Computed values

formula  symmetry  case  functional  remark  result
zincblende AlSb  -  Si_Al, charge +1, no free-carrier scattering, 1e20 defects/cm³  PBEsol (partly with r²SCAN force constants) + T-matrix and Boltzmann transport  the same calculation in r2SCAN missed its lab check on dopants that give free carriers  lattice thermal conductivity at 300 K (with only the defect's mass change) 40.7 W/(m K)
α-Al2O3  R-3c  Ca on Al's site, charge -1, no free-carrier scattering, 1e20 defects/cm³, averaged over directions  HSE06 (partly with r²SCAN force constants) + T-matrix and Boltzmann transport  the same calculation in r2SCAN missed its lab check on dopants that give free carriers  lattice thermal conductivity at 300 K (with only the defect's mass change) 36.6 W/(m K)
diamond cubic Si  No. 227  N_Si, neutral, 1 unpaired electron, N relaxed off the site, 1e20 defects/cm³  r²SCAN + T-matrix and Boltzmann transport  this method missed its lab check; leaves out scattering by the defect's spin or reorientation  lattice thermal conductivity at 300 K (free paths limited by boundaries to 20 nm) 13.0 W/(m K); lattice thermal conductivity at 300 K (free paths limited by boundaries to 100 nm) 24.9 W/(m K); lattice thermal conductivity at 300 K (free paths limited by boundaries to 1000 nm) 42.8 W/(m K)
wurtzite AlN  No. 186  Mn_Al, charge +2, 2 unpaired electrons, no free-carrier scattering, 1e20 defects/cm³  PBEsol (partly with r²SCAN force constants) + T-matrix and Boltzmann transport  the same calculation in r2SCAN missed its lab check on dopants that give free carriers; the defect's scattering is probably a little low; leaves out scattering by the defect's spin or reorientation  lattice thermal conductivity at 300 K (perpendicular to c) 177 W/(m K); lattice thermal conductivity at 300 K (along c) 162 W/(m K)
4H-SiC  -  Li_C, 4H polytype, quasi-cubic (k) C site, charge -1, Li relaxed off the site, like an interstitial beside a vacancy, no free-carrier scattering, averaged over directions  HSE06 (partly with r²SCAN force constants) + T-matrix and Boltzmann transport  the same calculation in r2SCAN missed its lab check on dopants that give free carriers; the defect's scattering is probably a little low; from a small supercell, whose images affect the defect strongly  lattice thermal conductivity at 300 K (1e17 defects/cm³) 470 W/(m K); lattice thermal conductivity at 300 K (1e18 defects/cm³) 459 W/(m K); lattice thermal conductivity at 300 K (1e19 defects/cm³) 385 W/(m K); lattice thermal conductivity at 300 K (1e20 defects/cm³) 211 W/(m K)
diamond (C)  -  Au_C, charge -1, 2 unpaired electrons, no free-carrier scattering, 1e20 defects/cm³  HSE06 (partly with r²SCAN force constants) + T-matrix and Boltzmann transport  the same calculation in r2SCAN missed its lab check on dopants that give free carriers; leaves out scattering by the defect's spin or reorientation; rough, as its spin state depends on the k-points  lattice thermal conductivity at 300 K (with only the defect's mass change) 519 W/(m K); lattice thermal conductivity at 300 K (with only the defect's force-constant change) 430 W/(m K)
bixbyite In2O3  No. 206  indium monovacancy (V_In), C2-symmetric In site, charge -3, no free-carrier scattering  r²SCAN + T-matrix and Boltzmann transport  this method missed its lab check on dopants that give free carriers; the defect's scattering is probably a little low; the change in the bonds probably reaches beyond the atoms calculated; a lower structure may have been missed; this charge state may not be the stable one  lattice thermal conductivity at 300 K (1e17 defects/cm³) 13.4 W/(m K); lattice thermal conductivity at 300 K (1e18 defects/cm³) 13.4 W/(m K); lattice thermal conductivity at 300 K (1e19 defects/cm³) 12.9 W/(m K); lattice thermal conductivity at 300 K (1e20 defects/cm³) 10.1 W/(m K)
α-GaN  -  Rh_Ga, charge +2, no free-carrier scattering, 1e20 defects/cm³  r²SCAN + T-matrix and Boltzmann transport  this method missed its lab check on dopants that give free carriers; the defect's scattering is probably a little low  lattice thermal conductivity at 300 K (perpendicular to c) 132 W/(m K); lattice thermal conductivity at 300 K (along c) 124 W/(m K)
zincblende GaP  -  W_Ga, charge +1, 2 unpaired electrons, no free-carrier scattering, 1e20 defects/cm³  PBEsol (partly with r²SCAN force constants) + T-matrix and Boltzmann transport  the same calculation in r2SCAN missed its lab check on dopants that give free carriers; the defect's scattering is probably a little low; leaves out scattering by the defect's spin or reorientation; from a small supercell, whose images affect the defect strongly  lattice thermal conductivity at 300 K (free paths limited by boundaries to 20 nm) 5.90 W/(m K); lattice thermal conductivity at 300 K (free paths limited by boundaries to 100 nm) 11.5 W/(m K); lattice thermal conductivity at 300 K (free paths limited by boundaries to 1000 nm) 20.1 W/(m K)
β-Si3N4  -  nitrogen monovacancy (V_N), 2c (on the threefold axis) N site, charge +1, no free-carrier scattering, averaged over directions  HSE06 (partly with r²SCAN force constants) + T-matrix and Boltzmann transport  the same calculation in r2SCAN missed its lab check on dopants that give free carriers; the defect's scattering is probably a little low; this method makes the pure crystal's conductivity far too high; a lower structure may have been missed; this charge state may not be the stable one  lattice thermal conductivity at 300 K (1e17 defects/cm³) 204 W/(m K); lattice thermal conductivity at 300 K (1e18 defects/cm³) 200 W/(m K); lattice thermal conductivity at 300 K (1e19 defects/cm³) 176 W/(m K); lattice thermal conductivity at 300 K (1e20 defects/cm³) 105 W/(m K); lattice thermal conductivity at 300 K (1e21 defects/cm³) 42.9 W/(m K)
β-Ga2O3  -  averaged over directions  HSE06 (partly with r²SCAN force constants) + Boltzmann transport (3- and 4-phonon scattering)  not checked against measurements  lattice thermal conductivity at 300 K (isotopically pure) 16.4 W/(m K)
cubic BN  -  Ni_B, neutral, 3 unpaired electrons  HSE06 (partly with r²SCAN force constants) + T-matrix and Boltzmann transport  the same calculation in r2SCAN missed its lab check; leaves out scattering by the defect's spin or reorientation; from a small supercell, whose images affect the defect strongly  lattice thermal conductivity at 300 K (1e17 defects/cm³) 900 W/(m K); lattice thermal conductivity at 300 K (1e18 defects/cm³) 867 W/(m K); lattice thermal conductivity at 300 K (1e19 defects/cm³) 720 W/(m K); lattice thermal conductivity at 300 K (1e20 defects/cm³) 388 W/(m K); lattice thermal conductivity at 300 K (1e21 defects/cm³) 126 W/(m K)
MgO  No. 225  As_O, charge +1, 2 unpaired electrons, no free-carrier scattering  HSE06 (partly with r²SCAN force constants) + T-matrix and Boltzmann transport  the same calculation in r2SCAN missed its lab check on dopants that give free carriers; the defect's scattering is probably a little low; leaves out scattering by the defect's spin or reorientation  lattice thermal conductivity at 300 K (1e17 defects/cm³) 54.8 W/(m K); lattice thermal conductivity at 300 K (1e18 defects/cm³) 54.3 W/(m K); lattice thermal conductivity at 300 K (1e19 defects/cm³) 50.5 W/(m K); lattice thermal conductivity at 300 K (1e20 defects/cm³) 34.3 W/(m K); lattice thermal conductivity at 300 K (1e21 defects/cm³) 13.8 W/(m K)
cubic AlAs  -  Ti_Al, charge +1, no free-carrier scattering, 1e20 defects/cm³  PBEsol (partly with r²SCAN force constants) + T-matrix and Boltzmann transport  the same calculation in r2SCAN missed its lab check on dopants that give free carriers; the defect's scattering is probably a little low  lattice thermal conductivity at 300 K (with only the defect's force-constant change) 35.4 W/(m K)
ZnInGaO4  R3m  Fe on Ga's site, ordered model, charge +1, 4 unpaired electrons, no free-carrier scattering, 1e20 defects/cm³, averaged over directions  r²SCAN + T-matrix and Boltzmann transport  this method missed its lab check on dopants that give free carriers; the defect's scattering is probably a little low; leaves out scattering by the defect's spin or reorientation; the change in the bonds probably reaches beyond the atoms calculated; the real, disordered material conducts heat much less well  lattice thermal conductivity at 300 K (free paths limited by boundaries to 20 nm) 5.54 W/(m K); lattice thermal conductivity at 300 K (free paths limited by boundaries to 100 nm) 9.93 W/(m K); lattice thermal conductivity at 300 K (free paths limited by boundaries to 1000 nm) 16.9 W/(m K)
zinc-blende GaAs  F-43m  Sn on Ga's site, charge +1, no free-carrier scattering, 1e20 defects/cm³  r²SCAN + T-matrix and Boltzmann transport  this method missed its lab check on dopants that give free carriers; the defect's scattering is probably a little low  lattice thermal conductivity at 300 K (with only the defect's force-constant change) 40.5 W/(m K)